Calculated properties

formula	case	functional	minimum bond length from adsorbed-species carbon to surface ruthenium [Å]	minimum bond length from adsorbed-species hydrogen to surface ruthenium [Å]	r_max(C–H), adsorbate-internal bonds [Å]	intra-adsorbate C–C bond length [Å]
C2H5 on the dmpd-covered Ru(0001) surface (1.3 dmpd nm⁻²)	1.59 nm² cell, dmpd: 2,4-dimethylpentadienyl	rev-vdW-DF2	2.18	1.91	1.17	1.54